Calculated properties

Formula  Symmetry  System  Method  Result  expt.
WMoSe4  -  sheet, -0.75% uniaxial strain in its plane, at right angles to a shortest lattice vector  PET-MAD-S 1.6 (machine-learned potential)  lowest Γ-point phonon frequency excluding acoustic modes (imaginary reported as negative) 102.2 1/cm  -
Hg3MgSe4  Pm  -  MACE-MPA-0 (machine-learned potential)  lowest Γ-point phonon frequency excluding acoustic modes (imaginary reported as negative) 18.88 1/cm  -
BaS2  I4/mmm  -  r²SCAN  lowest Γ-point phonon frequency excluding acoustic modes (imaginary reported as negative) 65.44 1/cm  -
Be2K2AsP  P-6m2  -  PET-OMAD-S (machine-learned potential)  lowest Γ-point phonon frequency excluding acoustic modes (imaginary reported as negative) 74.86 1/cm  -
cubic diamond (C)  -  -1.5% biaxial strain in the (001) plane, other dimensions held  r²SCAN  lowest Γ-point phonon frequency excluding acoustic modes (imaginary reported as negative) 1356 1/cm; direction-averaged optical dielectric constant 5.731; zero-frequency electronic refractive index (directional average) 2.394; ne − no 0.035  unstrained C (diamond, Fd-3m): electronic permittivity 5.66, refractive index 2.417 (average index); unstrained C (graphite, P63/mmc): size of the birefringence 0.5 (single crystal)
Cu2Th  P6/mmm  -  LDA  lowest Γ-point phonon frequency excluding acoustic modes (imaginary reported as negative) 129.6 1/cm  -
Sr2NF  R-3m  -  PBE  lowest Γ-point phonon frequency excluding acoustic modes (imaginary reported as negative) 102.3 1/cm; direction-averaged optical dielectric constant 4.657; zero-frequency electronic refractive index (directional average) 2.158  -
KBiTe2  R-3m  -  PBE  lowest Γ-point phonon frequency excluding acoustic modes (imaginary reported as negative) 61.31 1/cm  -
β-Si3N4  -  -1% uniaxial strain along [1-100]  CHGNet 0.3.0 (machine-learned potential)  lowest Γ-point phonon frequency excluding acoustic modes (imaginary reported as negative) 135.0 1/cm  -
Ti4LiNaO8  F-43m  -  MACE-MPA-0 (machine-learned potential)  lowest Γ-point phonon frequency excluding acoustic modes (imaginary reported as negative) 112.7 1/cm  -
Sn2Cu3In2Pd  Pm  -  PET-OMat-S (machine-learned potential)  lowest Γ-point phonon frequency excluding acoustic modes (imaginary reported as negative) 10.71 1/cm  -
Mo2S3Se  P3m1  +3.6% shear strain between [11-20] and [0001]  PBE+D3(BJ)  lowest Γ-point phonon frequency excluding acoustic modes (imaginary reported as negative) 30.69 1/cm  -
SnGeSSe  R3m  -  LDA  lowest Γ-point phonon frequency excluding acoustic modes (imaginary reported as negative) 70.46 1/cm  -
Cu5S4Se  R3m  -  PET-OMat-S (machine-learned potential)  lowest Γ-point phonon frequency excluding acoustic modes (imaginary reported as negative) 34.13 1/cm  -
WMo  R-3m  -  PBEsol  lowest Γ-point phonon frequency excluding acoustic modes (imaginary reported as negative) 134.2 1/cm  -
ZnNb  P4/mmm  -  PET-MAD-S 1.6 (machine-learned potential)  lowest Γ-point phonon frequency excluding acoustic modes (imaginary reported as negative) 168.7 1/cm  -